crystal & symmetry & system & experiment & theory & remark & result \\
\hline
Mn2GeBr6 & C2/m & - & - & HISS & - & harmonic mean of the directional hole effective masses 1.026 m_e; largest local spin magnetic moment μ_spin 4.691 μ_B \\
beta-plumbous oxide & - & - & band gap = 2.8 eV (massicot) & HSE06+D3(BJ) & - & calculated energy band gap 3.01 eV \\
TaVNi12In2 & I4/mmm & - & - & PET-OMat-S (machine-learned potential) & without LO-TO splitting & maximum zone-center phonon frequency (no LO-TO splitting) 270 cm-1 \\
Hf3SSe2Te3 & P3m1, #156 & -0.8% (0001) biaxial strain & - & DFT (LDA) & - & density of states within about 0.2 eV of the Fermi energy 0.242 states/eV per atom \\
Fe3Ir & P4/mmm, #123 & +2.4% (001) biaxial strain & - & DFT (LDA) & - & total magnetic moment per atom 2.10 μ_B/atom \\
CHBr3 & P63 & at 3 GPa & - & r2SCAN+D3(BJ) & doubtful & harmonic mean of the directional hole effective masses 0.982 m_e \\
Ti6NO & R-3, #148 & - & - & DFT-PBEsol & without LO-TO splitting & maximum zone-center phonon frequency (no LO-TO splitting) 620 cm-1 \\
Pb2Bi2S5 & P3m1, #156 & ordering with P3m1 symmetry, 21% of pairs unlike & - & DFT (LDA) & doubtful: it includes the strain energy of another functional's geometry & total energy minus that of the P-3m1 configuration in which 29% of pairs are unlike 51.99 meV/atom \\
InGa2BSb4 & P-4m2 & - & - & HSE12 & - & calculated smallest direct gap 0.455 eV \\
Zr2AuGa3 & R-3m, #166 & - & - & PET-OMat-S (machine-learned potential) & - & G_Hill 64.64 GPa; E_Hill 163.9 GPa; elastic constant C11 201.6 GPa; elastic constant C12 64.63 GPa; elastic constant C13 77.91 GPa; elastic constant C33 215.7 GPa \\
δ′-Ti2N & I41/amd & - & - & WC & - & density of states within about 0.2 eV of the Fermi energy 0.429 states/eV per atom \\
Mg2PdH4 & I4/mmm & - & - & PET-MAD-S 1.6 (machine-learned potential) & without LO-TO splitting & maximum zone-center phonon frequency (no LO-TO splitting) 2076 cm-1 \\